Q: What does DFT-r2SCAN give for monoclinic CuLaSe₂ (P2₁/c)?
A: The lattice thermal conductivity κ_a at 300 K from r2SCAN BTE calculations is 1.20 W/m-K, the κ_lat,b (300 K, BTE, r2SCAN) is 1.40 W/m-K, the c-axis lattice thermal conductivity at 300 K from the Boltzmann transport equation with r2SCAN is 1.19 W/m-K, the mean free path above which phonons carry half of the heat at 300 K (Boltzmann transport, r²SCAN) is 24.1 nm, the lattice contribution to the thermal conductivity at 300 K (directional average, single isotope per element, r2SCAN + BTE) is 1.26 W/m-K and the relative weight of four-phonon processes in the scattering of heat-conducting phonons at 300 K (r2SCAN Boltzmann transport) is 17.0 %.

Task: estimate the DFT-r2SCAN result for Mg3MnTe4 (P-4m2).
Answer: maximum magnetic moment on an individual atom 4.39 μ_B, μ_0M 0.00 T and energetic preference for ferromagnetism over the lowest-lying alternative ordering -49 meV per magnetic atom

Q: What does DFT-HSE06 give for rhombohedral BiLuO₃ (R3c)?
A: The magnetization M is 0.00 μ_B/atom.

Q: What does DFT-r2SCAN give for monoclinic B₂FeMn (P2₁/m)?
A: The ratio of the two largest principal plasma energies (smaller/larger) is 0.85, the total solar absorptance of a smooth, flat surface is 43 %, the visible light transmittance of a film 10 nm thick is 24 %, the plasmonic FOM (−Re ε/Im ε) at 633 nm is 0.03, the optical reflectance for 633 nm light is 55 % and the reflectance contrast between polarisations at 633 nm is 11 points.

Task: estimate the r2SCAN+rVV10 result for ZnBe2Se3 (Cc).
Answer: crystal density 4.74 g cm⁻³, formation energy ΔE_cp relative to the most competing phases 12 meV atom⁻¹ and cohesion energy 3.82 eV atom⁻¹

Q: What does DFT-r2SCAN give for Hf2CuGa3 (Cm)?
A: The crystal density is 10.65 g cm⁻³, the formation energy ΔE_cp relative to the most competing phases is -4 meV atom⁻¹, the cohesion energy is 4.68 eV atom⁻¹ and the DOS(E_F) is 0.33 per eV per atom.

Q: What does r2SCAN, for the best-conducting or the mean polarisation give for Sc3NCl3 (R-3) (remark: above a zero of ε1 at 0.73 eV that is too damped to count)?
A: The lowest plasmon energy for the electric field along the most conductive direction or averaged over directions is 2.00 eV.

Task: estimate the DFT-r2SCAN result for trigonal CuMnSb₂ (P3̄m1).
Answer: formation energy per atom -0.07 eV atom⁻¹